DFT results

Calculations on C1 Hf2 N4 (space group P-3m1, no. 164) with SevenNet-0 (machine-learned potential) yield an atomic volume of 12 A^3/atom.

Calculations on Cd4 Co1 (space group I4/m, no. 87) with r²SCAN yield a frequency of the lowest Γ-point optical mode (negative values denote imaginary frequencies) of 39.24 1/cm.

Calculations on Ce3GaN (space group Pm-3m) with PBEsol (remark: without LO-TO splitting) yield a top zone-centre optical mode of 417 1/cm.

With WC, we obtain for L12 trinickel silicide (applied [110]–[001] shear of +6.75%) (remark: without LO-TO splitting) a top zone-centre optical mode of 362 1/cm.

With B3LYP, we obtain for Al2 In1 N1 P2 (space group I-4m2, no. 119) (applied [100]–[001] shear of +0.75%) a calculated smallest direct gap of 1.550 eV.

Calculations on spinel MgTi₂O₄ (uniaxially strained by +2% along [001]) with LDA yield a density of states within about 0.4 eV of the Fermi energy of 0.586 states/eV per atom.

With MACE-MPA-0 (machine-learned potential), we obtain for O1 Ta1 Ti3 (space group Pm-3m, no. 221) a modulus of rigidity (Hill average) of 47.03 GPa, an isotropic Young's modulus in the Voigt–Reuss–Hill (VRH) scheme of 126.9 GPa, a second-order elastic constant C11 of 168.0 GPa, a second-order elastic constant C12 of 126.9 GPa, a second-order elastic constant C44 of 80.99 GPa and a Poisson's ratio (Voigt–Reuss–Hill average) of 0.349.

Calculations on Ba1 S4 Sr1 Ti1 (space group P2₁/m, no. 11) with r²SCAN (remark: without LO-TO splitting) yield a top zone-centre optical mode of 473 1/cm.

With HISS, we obtain for C2 In1 K1 O6 (space group R-3, no. 148) a calculated energy gap of 6.6 eV.

With r²SCAN, we obtain for Ti2 W1 (space group I4/mmm, no. 139) a calculated density of 9.323 g/cc, a mean nearest-neighbor separation of 2.711 Å, a length of lattice vector a of 3.227 Å, a lattice parameter c of 9.565 Å and a ⟨dNN⟩ (Ti site, 14-fold coordination) of 2.983 Å.

Calculations on Y2GaCu3O6 (space group C2/m) with r²SCAN (remark: doubtful) yield a harmonic average of the effective mass of holes over crystal directions of 2.563 m_e.

With SG4, we obtain for MgTaN2 (space group I41/amd) a frequency of the lowest Γ-point optical mode (negative values denote imaginary frequencies) of 122.8 1/cm.

Calculations on Ge1 Si5 Sn4 (space group I-4m2, no. 119) (pressurized to 4 GPa) with GFN1-xTB (tight binding) yield a frequency of the lowest Γ-point optical mode (negative values denote imaginary frequencies) of -45.01 1/cm.

Calculations on Al2 Ga3 In3 P8 (space group R3m, no. 160) with PET-OMAD-S (machine-learned potential) yield an average lattice thermal conductivity at room temperature of 21.97 W m⁻¹ K⁻¹, a κL perpendicular to c at room temperature of 26.34 W m⁻¹ K⁻¹, a κL,c(300 K) of 13.24 W m⁻¹ K⁻¹ and an average lattice thermal conductivity of the isotopically pure crystal at room temperature of 22.27 W m⁻¹ K⁻¹.

With AM05, we obtain for Ca3La3AlGa2Si3 (space group C2) (remark: doubtful: it includes the strain energy of another functional's geometry) a formation enthalpy of -0.6 eV/atom.

With HSE06, we obtain for Pd8 S1 Te1 (space group P-4, no. 81) (-2.4% (001) biaxial strain) an atomic volume of 16 A^3/atom.